hybrid DFT (HSE06) predicts that an O vacancy (charge +1; the missing O was bonded to 2 In and 1 Ga; nearest metals Ga at 1.3 Å, In at 1.9 Å, In at 2.7 Å, Ga at 3.3 Å and Zn at 3.6 Å) in reduced-density amorphous InGaZnO4 (ρ = 5.53 g cm⁻³) (remark: not checked against measurements; a learned potential made the glass) has an energy relative to the average of the states with one more and one fewer electron (positive means this form is never stable) of 0.96 eV.